Q: What does hybrid DFT (HSE06) give for a (110)-oriented MoPt3 surface (space group #47) (d_slab = 4.5 Å)?
A: The theoretical E_g is 0.0 eV.

Q: What does HSE12s give for a (001)-oriented V2MoGe6 surface (space group #21) (d_slab = 19.7 Å)?
A: The theoretical E_g is 0.0 eV.

Task: estimate the HSEsol result for a (010)-oriented Ge2Si5C surface (space group #8) (d_slab = 9.2 Å).
Answer: theoretical E_g 0.5 eV

Task: estimate the DFT (r2SCAN) result for the (110) surface of Ti2Mo2Ru (space group I4/mmm) (4.4 Å film).
Answer: theoretical E_g 0.0 eV

Task: estimate the vdW-DF3-opt1 result for the (100) surface of K2HgGeSe4 (space group I-42m) (11.9 Å film).
Answer: theoretical E_g 1.6 eV

Task: estimate the hybrid DFT (HSE06) result for Y2Hf2Ir3 (space group #166).
Answer: theoretical E_g 0.0 eV

Task: estimate the hybrid DFT (HSE06) result for a (10-10)-oriented GaSiO3 surface (space group #162) (d_slab = 8.1 Å).
Answer: theoretical E_g 4.6 eV

Task: estimate the DFT (r2SCAN) result for Ta5Tl3 (space group #65).
Answer: theoretical E_g 0.0 eV

Q: What does DFT-PBEsol give for BaCaCd (space group P21/m)?
A: The theoretical E_g is 0.0 eV.

Task: estimate the hybrid DFT (HSE06) result for a (001)-oriented NiV2S4 surface (space group #12) (d_slab = 15.6 Å).
Answer: theoretical E_g 0.0 eV

Q: What does DFT (r2SCAN) give for a (11-20)-oriented ZnReF6 surface (space group #148) (d_slab = 12.9 Å)?
A: The theoretical E_g is 1.4 eV.

Q: What does hybrid DFT (HSE06) give for a (010)-oriented CaScNi2Al4 surface (space group #38) (d_slab = 4.0 Å)?
A: The theoretical E_g is 0.0 eV.

Measurements on bulk CuInS2 (chalcopyrite, I-42d) find a band gap of 1.5 eV (298 K).
Q: What does DFT (r2SCAN) give for the (100) surface of CuInS2 (space group Pnma) (19.2 Å film)?
A: The theoretical E_g is 1.0 eV.

Task: estimate the hybrid DFT (HSE06) result for a (100)-oriented Y2Au2Pb surface (space group #136) (d_slab = 7.9 Å).
Answer: theoretical E_g 0.0 eV

Q: What does HSE12 give for PdNiF6 (space group R-3)?
A: The theoretical E_g is 3.8 eV.

Q: What does DFT-PBEsol give for a film, in (11-20) orientation, of YHf2N3 (~10 Å thick, indexed on the ordered crystal's axes, outermost Y replaced by Er)?
A: The theoretical E_g is 0.0 eV.

Q: What does DFT-PBEsol give for a (001)-oriented Nb3WMo8 surface (space group #71) (d_slab = 14.2 Å)?
A: The theoretical E_g is 0.0 eV.

Task: estimate the DFT (r2SCAN) result for LaLu2NbO7 (space group #63) (remark: doubtful: the cell isn't fully relaxed).
Answer: theoretical E_g 3.3 eV

Q: What does r²SCAN+SOC give for a (100)-oriented Li2SrAsH surface (space group #63) (d_slab = 8.4 Å)?
A: The theoretical E_g is 1.8 eV.

Q: What does r²SCAN+SOC give for Pt2Cu13 (space group P-1)?
A: The theoretical E_g is 0.0 eV.

Q: What does r²SCAN+D3(BJ) give for a 2D form of barium diselenite (space group #15) (1 layer thick)?
A: The theoretical E_g is 3.7 eV.

Task: estimate the DFT-PBEsol result for a (110)-oriented NaRaIrH6 surface (space group #216) (d_slab = 8.4 Å) (remark: doubtful: the cells may differ in a second way, such as a distortion that only some of them made, so their differences needn't come from the stated change).
Answer: theoretical E_g 3.0 eV

Q: What does WC give for a (010)-oriented TiSiGe surface (space group #43) (d_slab = 6.5 Å)?
A: The theoretical E_g is 0.0 eV.

Q: What does optB88-vdW give for LaYNb2O8 (space group I-4)?
A: The theoretical E_g is 3.8 eV.